methylated amorphous SiO2 (a model of SiOCH), with 2.8 Si-CH3 and 1.4 OH per nm², reaction O-H* + SiMe3(OMe) → O-SiMe3* + MeOH (SiMe3(OMe) = methoxytrimethylsilane), 1.45 nm² cell
functional: HSE06-D3(BJ)//r2SCAN+rVV10
remark: r2SCAN+rVV10 missed its lab check on barriers; one patch of a glass that a learned potential made; the slab may have a lower form
transition-state energy relative to the adsorbed state: 1.47 eV
ΔE‡ relative to the separated reactants: 0.50 eV

Si(110) with a monolayer of H (one on each outermost Si atom), etch step (*Si)(*SiH)SiF2 + HF(g) + HF(g) → (*SiH)SiF3 + *SiH + HF(g) (HF breaking the Si-Si back bond, with a second HF as the proton's relay; once the site has reacted with 1 HF), simulation box with 1.25 nm² in-plane area
functional: HSE06-D3(BJ)//r2SCAN+rVV10 with a ωB97M-V cluster correction
remark: r2SCAN+rVV10 missed its lab check on barriers; a higher saddle may lie on the way
ΔE‡ relative to the adsorbed reactants: 1.55 eV
saddle-point energy relative to the separated-reactant asymptote: 0.93 eV
backward barrier from a reaction intermediate: 3.18 eV